Simulation summary

At the RPBE//rev-vdW-DF2 level, TiH(CH3)Cl2(ads) → Ti(CH3)Cl2(ads) + H(ads) on Al-terminated γ-TiAl(110) shows an activation barrier from the adsorbed reactant of 0.53 eV.
At the HISS level, O_i near the a-Al2O3/a-InGa3Zn2O8 interface (d = 1.6 Å from interface 2 into a-InGa3Zn2O8, bonding: 1 O (q = +2), 2 Ga + 1 Zn (q = -2)) (remark: one site in one model; includes a wider rearrangement of the stack; the same calculation in HSE06 missed its lab check) shows an effective correlation energy U (charge 0) of 0.85 eV and an effective correlation energy U (charge -1) of -1.25 eV.